Formula, Space group, Theory, Result
CaZn2O3, Cmc21, r2SCAN meta-GGA, mass density 4.55 g cm⁻³; formation energy ΔEcp relative to the most competing phases 45 meV atom⁻¹; cohesive energy (E_coh) 4.38 eV per atom
LuCr4Si2, Pnnm, r2SCAN meta-GGA, mass density 6.95 g cm⁻³; cohesive energy (E_coh) 4.27 eV per atom; electronic DOS g(EF) 0.774 per eV per atom